Computed values

compound & space group & functional & remark & mixing enthalpy with respect to Pm$\bar{3}$m Y$_{3}$TlC and Pm$\bar{3}$m Y$_{3}$TlSi [meV/atom] \\
\hline
Y$_{6}$Tl$_{2}$SiC & Fm$\bar{3}$m & r²SCAN & doubtful: it includes the strain energy of another functional's geometry & 5.886 \\